Calculated properties

crystal	symmetry	case	expt.	method	result
MgLaLuO4	Aem2	-	-	DFT (PBEsol)	enthalpy of formation -3.23 eV per atom
PtY2Zn	P4/mmm, no. 123	at the lattice parameters of Y2NiZn	-	r2SCAN+rVV10	density of states within about 0.2 eV of the Fermi energy 0.528 states/eV per atom; mean Fermi speed 4.928 10⁵ m/s
Fe2NbO9Sr3	P-3m1, no. 164	-	-	OFR2	atomic volume 11.7 Å3/atom
B2BaO6Pb	R-3, no. 148	-	-	SevenNet-0 (machine-learned potential)	c44 26.35 GPa; Poisson's ratio (Hill) 0.324; longitudinal acoustic velocity (polycrystalline average) 4.600 km s⁻¹; transverse acoustic velocity vT in polycrystalline form 2.348 km s⁻¹; elastic-constant Debye temperature TD 323.7 K
Pd2Si4TiZr	Pm, no. 6	-	-	r2SCAN meta-GGA	atomic volume 15.7 Å3/atom
K3O4Sb	P-43n, no. 218	-4.5% isotropic strain within the (001) plane	-	HSE06 hybrid DFT	ρ 3.208 g cm⁻³; mean nearest-neighbour distance 2.143 Å; shortest bond length from K to its first coordination sphere 2.575 Å; longest K–neighbour distance in the first coordination sphere 2.723 Å; out-of-plane strain ε⊥ for the (001) orientation 2.695 %
CoPtRhTa	Pmmm, no. 47	+0.5% [001] uniaxial strain	-	r2SCAN-L	net spin moment 0.21 Bohr magnetons per atom
Se	C2/c	at 2 GPa	Se (P3121) at ambient pressure: band gap = 1.8 eV (298 K)	HSEsol	calculated VBM–CBM gap 1.01 eV